At the r2SCAN+rVV10 level, RbTl2In2 (I4/mmm) shows a G-modulus of 11 GPa and a tensile modulus of 29 GPa. At the r²SCAN level, cubic NiZnBi(210) (F-43m, no. 216) (NSP calculation) shows a workfunction of 4.28 eV.